Simulation summary

Crystal  Space group  Case  Functional  Substitution energy [eV]
CoAl2  P4/mmm  Zn substituting for Al, 1 in 16  HSE06  0.5
Ta3RhCo8  P2/m  Ti substituting for Ta (next to 10 Co and 2 Rh), 1 in 6  HSE06  -0.2